Compound, Space group, Case, Functional, Remark, Result
tetragonal niobium monoarsenide (NbAs), "I41md, tetragonal", -, PET-OMAD-S (machine-learned potential), -, G_H 75.43 GPa; E_Hill 194.7 GPa; stiffness matrix element C11 242.3 GPa; stiffness matrix element C12 146.3 GPa; stiffness matrix element C13 110.3 GPa; stiffness matrix element C33 195.9 GPa
rhombohedral Zr2GaC, "R3m, rhombohedral", -, DFT (r2SCAN), -, E_f -0.83 eV atom⁻¹
orthorhombic NbGa, "Cmcm, orthorhombic", -, DFT (r2SCAN), -, E_f -0.42 eV atom⁻¹
L12-ordered Au3Cu, -, +2.4% shear strain between [110] and [001], hybrid DFT (HSE06), "doubtful: the k-mesh, or the interpolation on it, may be too coarse", electronic DOS in a window of about ±0.2 eV centered on the Fermi energy 0.270 states/eV per atom; average v_F 10.01 10⁵ m/s
tetragonal Zn2Cu, "P4/nmm, tetragonal", "-3.6% biaxial strain in the (001) plane, other dimensions held", DFT (PBEsol), without LO-TO splitting, highest-frequency Γ mode without LO–TO splitting 258 1/cm
trigonal ScPd2Mg2, "P-3m1, trigonal", -, hybrid DFT (HSE06), -, stiffness matrix element C33 113.8 GPa; stiffness matrix element C44 28.71 GPa; Poisson's ratio from the Hill-averaged bulk and shear moduli 0.360; longitudinal wave speed c_L in a polycrystal 4.638 km s⁻¹; polycrystalline transverse sound velocity 2.167 km s⁻¹; Debye temperature (elastic) 269.2 K
K3TlBr4, Pm-3m, -, hybrid DFT (HSE06), doubtful: it includes the strain energy of another functional's geometry, mixing enthalpy with respect to Fm-3m KBr and Fm-3m TlBr -3.435 meV atom⁻¹
orthorhombic BaPb3S4, "Cmmm, orthorhombic", -, DFT (PBEsol), doubtful, electron effective mass 0.16 m₀
hexagonal CrC2, "P6/mmm, hexagonal", on the lattice of CrB2, PBEsol+DMFT, -, computed energy gap 0.00 eV
rhombohedral GePTe3, "R-3, rhombohedral", -, r²SCAN+D3(BJ), doubtful: it relaxed to a cell whose proportions differ from the given one's by over 8%, E_f 0.08 eV atom⁻¹
monoclinic HfSnSe4, "Cm, monoclinic", -, r²SCAN+D3(BJ), -, frequency of the highest optical mode at Γ in the computed cell 262.5 1/cm
monoclinic Pb6Se4S, "C2, monoclinic", -, DFT (r2SCAN), -, average nearest-neighbor distance around S (CN = 6) 2.998 Å; average nearest-neighbor distance around Se (CN = 6) 3.055 Å